Crystal & Symmetry & Functional & Result \\
\hline
Ga2AlInO6 & R3 & PBEsol & lattice parameter a 5.069 Å; cell parameter along the c axis 13.59 Å; calculated density 6.215 g/cm^3; average nearest-neighbor distance 1.932 Å; distance from indium to the closest atom in its first coordination shell 2.082 Å; maximum first-shell bond length around indium 2.280 Å \\
MnBi2VO6 & C2/c & PBE+U & lattice parameter a 9.550 Å; unit cell dimension b 5.787 Å; cell parameter along the c axis 9.894 Å; β (conventional cell) 108.4 deg \\